Nb (Im-3m, no. 229), substitutional Rh dopant by PBEsol (remark: this method makes the host too soft in shear; this method missed its lab check) -> slope of the formation energy with tensile biaxial strain in the (110) plane 29 meV/%, slope of the formation energy with tensile strain under uniaxial stress along [100] 18 meV/%